Computed values

compound & method & Ce(III) 5d level depth below E$_C$ (est.) [eV] \\
\hline
Er$_3$Al$_5$O$_{12}$ garnet & r²SCAN+U, at the ground state's structure & 0.80 \\